DFT results

DFT (PBEsol) predicts that SrIn3Sn in I4mm has a V/N of 30 Å³/atom. HSE06 hybrid DFT predicts that CdZr(AsO4)2 in No. 119 has a V/N of 12 Å³/atom.